Simulation summary

Q: What does PBEsol give for substitutional Pt on the Co site in tetragonal MgLaCoAl2 (space group No. 123) (sublattice concentration 1/8)?
A: The density of electronic states g(E) within roughly 0.4 eV on either side of the Fermi level is 0.442 states/eV per atom.